DFT results

[PBEsol ΔSCF on r2SCAN+rVV10 geometries] bare Rh(111), surface Rh atom (bonded to 9 Rh, and to S of the adsorbate; 0.1 Å above the adsorbate-free surface's top heavy atom; one of 2 alike) beside reacted MeSH (split into CH3S (on Rh) and H (on Rh)), coverage 1.01 per nm² (remark: its lab check passed, but had no case like this; other products may be lower): E_B(Rh 3d5/2) (E_F = 0, calibrated to one experimental line) = 307.03 eV, ΔE_B(Rh 3d5/2) relative to the substrate line = -0.18 eV